At the r2SCAN + transition-state theory level, an O vacancy holding one H in amorphous In-Hf oxide (In:Hf = 5:1) (site-averaged) (remark: a learned potential made the glass; not checked against measurements; in r2SCAN it would probably ionise first at some sites) shows a log10(k/s⁻¹) of the lowest-barrier metal-to-metal H hop at 100 °C, q = +1 of -3.6, a log10(k/s⁻¹) of the lowest-barrier metal-to-metal H hop at 250 °C, q = +1 of 1.0 and a log10(k/s⁻¹) of the lowest-barrier metal-to-metal H hop at 400 °C, q = +1 of 3.6. At the r2SCAN on HSE06 geometries level, a Mn-for-La substitution (MnLa) in hexagonal lanthanum sesquioxide (P-3m1, trigonal) (charge 0, spin 2, about C1 symmetry, nucleus: La with 7 O at 2.35 to 2.73 Å, 3.38 Å from the atom with the most spin, mean of 2 alike) shows an atomic spin population (Voronoi partitioning) of 0.002 electrons. According to RPBE//r2SCAN+rVV10, the reaction O-H* + AlMe3 → O-AlMe2* + CH4 (first ligand exchange) on hydroxylated monoclinic HfO2(-111) with 2.3 singly coordinated (terminal) OH, 2.3 bridging OH and 2.3 H2O per nm² (in-plane supercell area 1.31 nm²) (remark: r2SCAN+rVV10 missed its lab check on barriers; other bonds change too) has an activation barrier from the adsorbed state of 0.23 eV. At the HSE06 ΔSCF on r2SCAN+rVV10 geometries level, a surface F atom (bonded to Si, and to Al of the adsorbate; 0.1 Å above the adsorbate-free surface's top heavy atom) beside reacted AlEt3 (split into C4H10AlF (with F from the slab, on F) and C2H5 (on Si)) on β-Si3N4(0001) with 6.0 F and 6.0 NH per nm² (coverage 0.67 per nm²) (remark: its lab check passed, but had no case like this; other products may be lower) shows a BE(F 1s) relative to E_vac of the surface prior to adsorption (single-line experimental calibration) of 692.79 eV. At the HSE06 level, a Sn-for-Sb substitution (SnSb) in BiSbTe3 (P2/m, monoclinic) (atomically ordered alloy) shows a shortest Sn–Te bond length, q = -1 of 3.06 Å and an off-centre displacement of the Sn atom at charge -1 of 0.04 Å. At the HSE06 on r2SCAN geometries level, an O atom (bonded to 4 In; 2.95 Å from the defect) at an O vacancy holding one H (charge +1; as H on metal; the missing O was bonded to 2 In and 1 Zn; nearest metals Zn at 1.9 Å, In at 2.2 Å, In at 2.5 Å, Zn at 3.2 Å and In at 3.2 Å) in amorphous indium zinc oxide with an atomic In:Zn ratio of 5:1 (remark: such values missed their lab check; a learned potential made the glass) shows a NQCC C_Q for ¹⁷O of 3.59 MHz. At the r²SCAN level, a Ga atom (bonded to 4 O; 3.66 Å from the defect) at an O vacancy (charge +2; the missing O was bonded to 3 Ga; nearest metals Ga at 2.2 Å, Ga at 2.6 Å, Ga at 2.6 Å, Ga at 3.1 Å and Ga at 3.2 Å) in amorphous indium gallium oxide with an atomic In:Ga ratio of 1:2 (remark: such values missed their lab check; a learned potential made the glass; includes a lasting rearrangement of the glass) shows a ⁷¹Ga C_Q of 33.1 MHz and an electric-field-gradient (EFG) asymmetry η of 0.60. According to r²SCAN, W in fcc Cu (at the Σ7 (321)[-111] STGB) (1.05 solute atoms/nm²) (remark: this method missed its lab check) has a segregation energy at the most stable site, relative to the most stable site in bulk Cu (negative = bound) of -0.53 eV. According to optB88-vdW//rev-vdW-DF2, Ti(CH3)2Cp2 adsorbed on Si/Ti-terminated Ti5Si3(0001) (remark: the same calculation in rev-vdW-DF2 missed its lab check; the program warned about an electronic state) has an energy of adsorption (negative = exothermic) of -1.82 eV and a ΔE_f (vs. Ti(s), CH4(g), H2(g)) of 9.46 eV. At the TASK level, interstitial H near the interface of SiO2 on GaN(1-100) (0.1 Å into the amorphous SiO2 from interface 1, bonded to 1 O at charge +1, bonded to 1 Si at charge -1) (remark: one site in one model; the H stays a proton, with its electrons on the stack's own atoms; its depth differs with its charge; the same calculation in HSE06 missed its lab check) shows an effective electron correlation energy, U_eff, of the defect in charge state 0 of -1.06 eV. According to harmonic transition-state theory on RPBE//rev-vdW-DF2, the elementary step SiH3CH3* → SiH2CH3* + H* on NiSi(111) (Ni/Si termination, CH2CHCH2 precoverage 1.7 nm⁻²) (slab cell with a surface area of 1.16 nm²) (remark: the reactant is unbound in this method, so this means little) has a log10 k_f(200 °C) in s⁻¹ of 9.6, a log10 k_f(300 °C) in s⁻¹ of 9.9 and a log10 k_f(400 °C) in s⁻¹ of 10.2. At the HSE06 (relaxed in HSE06) + transition-state theory with r2SCAN prefactors level, hydrogen interstitial defect in amorphous In-Ga-Zn oxide of metal composition In:Ga:Zn = 3:2:1 (174-atom supercell, sample 4) (remark: a learned potential made the glass; the activation energy is too high, to judge by measurements) shows a log10 of the pre-exponential factor of the diffusion coefficient in cm²/s, q = +1, from 100 to 400 °C of -1.8.